Calculated properties

Within r2SCAN meta-GGA, Co diffusion along the Σ9 (221)[1-10] STGB in fcc Cu (remark: this method missed its lab check) is found to have an activation energy including any defect formation (along [1-10]) of 1.04 eV, an activation energy including any defect formation (along [11-4]) of 1.04 eV, an activation energy in the easiest direction minus the bulk's of -0.94 eV and an activation energy in the easiest direction minus the bulk's, plus the segregation energy of -0.94 eV.
Within r2SCAN meta-GGA, the recoil ejection of SiCl from the surface of H-terminated Si(111) (initially one H per surface Si) with 2.6 H atoms per nm² replaced by Cl (entire SiCl fragment knocked perpendicularly away from the surface, initially held by 3 Si–Si bonds with its Si atom 2.08 Å lower than the highest atom, lateral cell area 1.15 nm², 0 K) (remark: this method missed its lab check on differences between elements' cohesive energies) is found to have a frozen-atom removal energy (to take neutral SiCl far away with every atom frozen) of 6.29 eV.
Within DFT-LDA, zinc-blende Ga0.75Sc0.25N with charge-compensating vacancies on 2.08% of the cation sublattice and 2.08% of the N sublattice (cell and ions relaxed to zero stress, single Ga35Sc12N47 SQS cell) is found to have a lattice constant a of 4.559 Å.
CsCl-type PdIn (orientation-averaged, single crystal, diffuse surface scattering (p = 0)) was studied in PBEsol + a Boltzmann size-effect model (remark: not checked against measurements; its bulk resistivity comes from a calculation that missed its lab check), where its square-wire resistivity at 295 K (5 nm wide) equals 29.5 μΩ cm, its square-wire resistivity at 295 K (10 nm wide) equals 20.6 μΩ cm, its square-wire resistivity at 295 K (20 nm wide) equals 16.2 μΩ cm and its square-wire resistivity at 295 K (50 nm wide) equals 13.6 μΩ cm.
Within RPBE//rev-vdW-DF2, the dissociation step *CCCCC → *CCCC + *C on the Si-terminated (111) facet of CoSi2 (remark: the surface itself rearranges; the barrier may be far too high, as the path may not begin at the reactant's lowest pose) is found to have an activation barrier from the adsorbed reactant of 1.66 eV.
gaseous Mo(NtBu)F (name: (tert-butylimido)fluoromolybdenum) was studied in binary-encounter-Bethe (BEB) theory on Hartree-Fock orbitals with an ωB97M-V threshold (remark: not checked against measurements; Hartree-Fock's electronic state may differ from DFT's), where its peak total electron-impact ionization cross section equals 17.2 Å² and its electron energy at the peak of the ionization cross section equals 82 eV.
Within r2SCAN meta-GGA, an O atom (bonded to 1 In and 3 Zn; 3.16 Å from the defect) at an O vacancy holding two H (charge +2; as one H on metal and a hydroxyl; the missing O was bonded to 1 Ga and 2 Zn; nearest metals Ga at 1.8 Å, Zn at 1.9 Å, Zn at 2.9 Å, Ga at 3.3 Å and Zn at 3.4 Å) in amorphous In-Ga-Zn-O (In:Ga:Zn = 1:1:4) (remark: such values missed their lab check; a learned potential made the glass) is found to have a quadrupole coupling C_Q of ¹⁷O of -2.92 MHz and a field-gradient asymmetry η of 0.75.
A surface Ti atom (bonded to 5 N, and to As of the adsorbate; 0.1 Å below the adsorbate-free surface's top heavy atom) beside intact adsorbed AsH3 on bare TiN(100) (coverage 0.86 per nm²) was studied in r2SCAN ΔSCF on r2SCAN+rVV10 geometries (remark: its lab check passed, but had no case like this; its calibration, in a metal, may not carry over), where its core-level Ti 2p3/2 binding energy (from the Fermi level, calibrated to one measured line) equals 454.76 eV.